| Compound | Space group | System | Functional | Result |
|---|---|---|---|---|
| LuTaO4 (lutetium orthotantalate) | P-4m2 | - | PBE0@PBE | computed energy gap 5.22 eV |
| Sr2ZrTiO6 | Fm-3m | - | PBEsol | formation enthalpy -3.32 eV/atom |
| MgGeN2 (magnesium germanium nitride) | P3m1 | +1% (0001) biaxial strain | RPBE | average volume per atom 13.1 Å3/atom |
| TiNbAlC | P-3m1 | +1.5% (0001) biaxial strain | PBEsol | computed energy gap 0.00 eV |